DFT results

formula	system	method	remark	energy of the initial state relative to the neutral passivated site alone and HF in the gas [eV]	energy of the transition state relative to the neutral passivated site alone and HF in the gas [eV]	energy of the final state relative to the neutral passivated site alone and HF in the gas [eV]	reaction energy from separated reactants to separated products [eV]
Si DB backed by three Si atoms near the Si(001)/Al<sub>2</sub>O<sub>3</sub> interface	0.5 Å into the Si from interface 2, the lower (001) face of Si against Al2O3, total charge 0, reaction: Si-H + HF → Si-F + H2	RPBE	one path at one site in one model; not checked against measurements	0.41	1.43	-0.22	-0.89